DFT results

LC-ωPBE-D3(BJ)/SMD//B3LYP-D4 with no outer waters predicts that the aqueous conversion of [Bi(SO4)2(H2O)6]⁻ (distorted dodecahedral, singlet, ligand bound by 2 sulfuryl O) to [Bi(SO4)2(H2O)5]⁻ (square antiprismatic, singlet, ligand bound by 3 sulfuryl O) (balanced by liquid water; ligand, in any protonation state: sulfate) (remark: not checked against measurements) has a standard ΔG at 25 °C of 3.3 kJ/mol.
r2SCAN-D4/SMD//B3LYP-D4 with no outer waters predicts that the aqueous conversion of [Hf(C6H6NO6)(OH)(H2O)3] (dodecahedral, singlet, ligand bound by 1 amine N and 3 carboxyl O) to [Hf(C6H6NO6)(OH)(H2O)] (octahedral, singlet, ligand bound by 1 amine N and 3 carboxyl O) (balanced by liquid water; ligand, in any protonation state: nitrilotriacetate) (remark: not checked against measurements) has a standard ΔG at 25 °C of 22.5 kJ/mol.
ωB97M-V/SMD//B3LYP-D4 with no outer waters predicts that the aqueous conversion of [TaO(C7H4O3)(OH)2(H2O)]⁻ (distorted octahedral, singlet, ligand bound by 1 carboxyl O and 1 phenolic O) to [TaO(C7H4O3)(OH)2]⁻ (square pyramidal, singlet, ligand bound by 1 carboxyl O and 1 phenolic O) (balanced by liquid water; ligand, in any protonation state: salicylate) (remark: not checked against measurements) has a standard ΔG at 25 °C of 8.4 kJ/mol.
r2SCAN-D4/SMD//B3LYP-D4 with no outer waters gives the aqueous conversion of [Fe(C4H14N3)(OH)(H2O)3]³⁺ (octahedral, sextet, ligand bound by 2 amine N, protonated at amine N) to [Fe(C4H15N3)(OH)2(H2O)3]³⁺ (octahedral, sextet, ligand bound by 1 amine N, protonated at amine N ×2) (balanced by liquid water; ligand, in any protonation state: diethylenetriamine) (remark: not checked against measurements) a standard ΔG at 25 °C of -15.8 kJ/mol.